First-principles data

[rSCAN] Ti₂Fe₄SnC (P4/mmm) (remark: doubtful: it includes the strain energy of another functional's geometry): formation enthalpy = 0.4 eV/atom
[PBEsol+D3(BJ)] BiSbTe₃ (Cm) (remark: doubtful: it includes the strain energy of another functional's geometry): formation enthalpy = -0.1 eV/atom